Simulation summary

orthorhombic BiTaO4 (bismuth tantalum oxide) (space group Pnna, no. 52) was studied in a calculation of effective masses (r2SCAN on HSE06's structure, without spin-orbit coupling), where its abs(Ec↑ − Ec↓) equals 0.00 eV, its energy separation to the next conduction band at the CBM equals 0.40 eV, its smallest separation ΔE_min to the next band for near-edge hole states equals 0.00 eV, its lowest hole effective mass in any crystal direction equals 1.73 m_0, its maximum eigenvalue of the hole effective-mass tensor equals 8.03 m_0 and its energy separation between the VBM and the opposite-spin valence band edge equals 0.00 eV. orthorhombic YMoO3 (yttrium molybdenum oxide) (space group Pnma, no. 62) was studied in r2SCANh, where its calculated direct band gap equals 2.53 eV and its calculated density equals 6.38 g/cm3. Within DFT-r2SCAN, triclinic intermetallic Mn2Fe3Al4 (space group P1, no. 1) is found to have a calculated density of 5.40 g/cm3, a signed distance to the hull of all other phases (positive above) of 43 meV atom⁻¹, a cohesive energy of 4.10 eV per atom and a density of states at the Fermi level of 0.57 per eV per atom. Within DFT-r2SCAN, monoclinic NaAg2GaF6 (sodium silver gallium fluoride) (space group P21/c, no. 14) is found to have a bulk modulus K of 65 GPa. orthorhombic Y2AuTe (yttrium gold telluride) (space group Cmcm, no. 63) was studied in DFT-HSE06 (remark: without scattering by electrons; metallic, and in good metals electrons carry most of the heat; the lattice part leaves out scattering by electrons, so may be too high), where its BTE-calculated a-axis lattice thermal conductivity κL at T = 300 K at the HSE06 level equals 4.53 W/(m K), its κ_lat along the b axis at 300 K from the phonon Boltzmann equation in HSE06 equals 1.79 W/(m K), its phonon thermal conductivity along c at 300 K from Boltzmann transport calculations with the HSE06 hybrid functional equals 5.82 W/(m K), its κL,avg (300 K, isotopically pure, BTE, HSE06) equals 4.09 W/(m K) and its κph at 300 K along the most thermally conductive direction, from the BTE at the HSE06 level equals 5.82 W/(m K). Within r2SCAN+U, CsMn2V2O7Cl (space group Pma2) is found to have a bulk modulus K of 44 GPa. TiO2(B) was studied in DFT-r2SCAN, where its formation energy from the elements equals -3.3 eV per atom. Experimentally, TiO2 (phase not stated) has a formation enthalpy of -224.6 kcal/mol. Within Eliashberg theory (on r2SCAN's linear response, with PBEsol's spin-orbit correction), cubic intermetallic NaPb7 (space group Fm-3m, no. 225) is found to have a r2SCAN electronic specific heat coefficient γ, including any spin-orbit correction of 29.35 mJ/(mol K²), a superconducting transition temperature from anisotropic Eliashberg theory in r2SCAN, including any correction for spin-orbit coupling of 8.0 K, a r2SCAN electron-phonon coupling constant λ including any spin-orbit correction of 2.02, a r2SCAN-based isotropic Migdal–Eliashberg critical temperature corrected for spin-orbit interaction where applicable of 7.9 K, a r2SCAN pairing gap variation over the Fermi surface, with spin-orbit correction if any of 17 % and a defect-free London length λL calculated with r2SCAN, including the spin-orbit correction if any of 67 nm. Within the bands' velocities (r2SCAN, with PBEsol's spin-orbit correction), monoclinic Sc6Bi5Te (scandium bismuth telluride) (space group C2/m, no. 12) is found to have a plasma energy ħω_p (r2SCAN) of 2.89 eV. Bi2TeO6 (space group Cmce) was studied in HSE06, on the structure from r2SCANh, of the electrons alone, at long wavelengths, where its n (HSE06) equals 2.250 and its Δn (HSE06) equals 0.097. Within DFT-r2SCAN, hexagonal intermetallic Na2MgSn (space group P63/mmc, no. 194) is found to have a shear modulus of 21 GPa and an elastic modulus of 50 GPa. WC-type HfS (space group P-6m2) was studied in DFT-r2SCAN, where its net magnetization equals 0.0 Bohr magnetons per atom.